Crystal  Symmetry  Theory  Result
Ba$_{2}$RhC$_{2}$  P-3m1  r²SCAN  interband contribution to ε$_{2}$ at 0.5 eV 13; interband contribution to ε$_{2}$ at 0.75 eV 3.3; interband contribution to ε$_{2}$ at 1 eV 1.9; interband contribution to ε$_{2}$ at 1.25 eV 2.1; interband contribution to ε$_{2}$ at 1.5 eV 4.6; interband contribution to ε$_{2}$ at 2 eV 6.7
Sr$_{2}$PN$_{3}$  Cmcm  r²SCAN  NN P–N separation 1.63 angstrom; NN Sr–N separation 2.57 angstrom
CaYSn2  Amm2  r²SCAN  calculated energy band gap 0.00 eV
Sc2Co2Si  C2/c  r²SCAN  maximum spin moment within an atomic sphere 0.80 μB; average spin splitting in the highest 1 eV of occupied states 0.132 eV; average spin splitting within 1 eV above the conduction band minimum 0.081 eV; maximum current spin polarization 17 %; energy of the lowest competing magnetic order relative to the lowest altermagnetic order 6.4 meV per magnetic atom